| Compound | Symmetry | Functional | Result |
|---|---|---|---|
| ZrPo | P63/mmc | r2SCAN meta-GGA | worst-axis resistivity scaling figure of merit ρ0 × λ 37.3 ×10⁻¹⁶ Ω m² |
| La2Ir3PdGa4 | P-4m2 | r2SCAN meta-GGA | worst-axis resistivity scaling figure of merit ρ0 × λ 32.1 ×10⁻¹⁶ Ω m² |
| CaLaPd5Sn2 | P4/mmm | r2SCAN meta-GGA | worst-axis resistivity scaling figure of merit ρ0 × λ 25.3 ×10⁻¹⁶ Ω m² |
| Pr5Ru19P12 | P-62m | r2SCAN meta-GGA | worst-axis resistivity scaling figure of merit ρ0 × λ 76.2 ×10⁻¹⁶ Ω m² |
| Tl3Se2S | Immm | r2SCAN+rVV10 | worst-axis resistivity scaling figure of merit ρ0 × λ 27.5 ×10⁻¹⁶ Ω m² |
| UMo13P9 | P-6m2 | r2SCAN meta-GGA | worst-axis resistivity scaling figure of merit ρ0 × λ 48.2 ×10⁻¹⁶ Ω m²; transport spin polarization -9 % |
| La6NiGa2 | P-62m | r2SCAN meta-GGA | worst-axis resistivity scaling figure of merit ρ0 × λ 36.5 ×10⁻¹⁶ Ω m² |
| LiSrGe2 | Pnma | r2SCAN meta-GGA | worst-axis resistivity scaling figure of merit ρ0 × λ 117 ×10⁻¹⁶ Ω m² |
| Fe2Pd8Au | Immm | r2SCAN meta-GGA | worst-axis resistivity scaling figure of merit ρ0 × λ 19.0 ×10⁻¹⁶ Ω m²; transport spin polarization 45 % |
| LaIrPF | P4/nmm | r2SCAN meta-GGA | worst-axis resistivity scaling figure of merit ρ0 × λ 341 ×10⁻¹⁶ Ω m² |
| LaPdCuAs2 | I-4m2 | r2SCAN meta-GGA | worst-axis resistivity scaling figure of merit ρ0 × λ 18.6 ×10⁻¹⁶ Ω m² |
| CaAg4Zn | Pmma | r2SCAN meta-GGA | worst-axis resistivity scaling figure of merit ρ0 × λ 22.1 ×10⁻¹⁶ Ω m² |
| LaWMoSi2C | Pmmm | r2SCAN meta-GGA | worst-axis resistivity scaling figure of merit ρ0 × λ 21.6 ×10⁻¹⁶ Ω m² |
| WMo2Mn5B2 | P4/mbm | r2SCAN meta-GGA | worst-axis resistivity scaling figure of merit ρ0 × λ 27.4 ×10⁻¹⁶ Ω m²; transport spin polarization 18 % |
| TaFe6Al5 | P2/m | r2SCAN meta-GGA | worst-axis resistivity scaling figure of merit ρ0 × λ 54.6 ×10⁻¹⁶ Ω m² |
| ScPtZn | Cmcm | r2SCAN meta-GGA | worst-axis resistivity scaling figure of merit ρ0 × λ 19.1 ×10⁻¹⁶ Ω m² |
| CsReCl6 | R-3 | r2SCAN+rVV10 | worst-axis resistivity scaling figure of merit ρ0 × λ 136 ×10⁻¹⁶ Ω m²; transport spin polarization 100 % |
| La4BiTe2S | P2/m | r2SCAN+rVV10 | worst-axis resistivity scaling figure of merit ρ0 × λ 39.8 ×10⁻¹⁶ Ω m² |
| Sc4Zr5 | I4/mmm | r2SCAN meta-GGA | worst-axis resistivity scaling figure of merit ρ0 × λ 16.6 ×10⁻¹⁶ Ω m² |
| MgZr2Zn2 | P4/mbm | r2SCAN meta-GGA | worst-axis resistivity scaling figure of merit ρ0 × λ 25.9 ×10⁻¹⁶ Ω m² |
| Co2HfGa | P4/mmm | r2SCAN meta-GGA | worst-axis resistivity scaling figure of merit ρ0 × λ 21.8 ×10⁻¹⁶ Ω m²; transport spin polarization 87 % |
| NbMo3Ga2C2 | P3m1 | r2SCAN meta-GGA | worst-axis resistivity scaling figure of merit ρ0 × λ 29.6 ×10⁻¹⁶ Ω m² |
| ScMgZn2 | Cmcm | r2SCAN meta-GGA | worst-axis resistivity scaling figure of merit ρ0 × λ 18.4 ×10⁻¹⁶ Ω m² |
| Pt9Cu2Au | P4/mmm | r2SCAN meta-GGA | worst-axis resistivity scaling figure of merit ρ0 × λ 9.00 ×10⁻¹⁶ Ω m² |
| Sc2AsSe | Pmmn | r2SCAN meta-GGA | worst-axis resistivity scaling figure of merit ρ0 × λ 26.8 ×10⁻¹⁶ Ω m² |
| Mo4Al17 | C2/c | r2SCAN meta-GGA | worst-axis resistivity scaling figure of merit ρ0 × λ 69.6 ×10⁻¹⁶ Ω m² |
| Sr2AgAu6Si | C2/m | r2SCAN meta-GGA | worst-axis resistivity scaling figure of merit ρ0 × λ 34.1 ×10⁻¹⁶ Ω m² |
| Ag3ZnIn | P-1 | r2SCAN meta-GGA | worst-axis resistivity scaling figure of merit ρ0 × λ 15.5 ×10⁻¹⁶ Ω m² |
| Ba3Pd2 | R-3c | r2SCAN meta-GGA | worst-axis resistivity scaling figure of merit ρ0 × λ 56.6 ×10⁻¹⁶ Ω m²; transport spin polarization -21 % |
| La4GeAs2S | P2/m | r2SCAN+rVV10 | worst-axis resistivity scaling figure of merit ρ0 × λ 126 ×10⁻¹⁶ Ω m² |
| AgAu5 | Cmmm | r2SCAN meta-GGA | worst-axis resistivity scaling figure of merit ρ0 × λ 9.93 ×10⁻¹⁶ Ω m² |
| RhIrIn2 | P4/mmm | r2SCAN meta-GGA | worst-axis resistivity scaling figure of merit ρ0 × λ 18.8 ×10⁻¹⁶ Ω m² |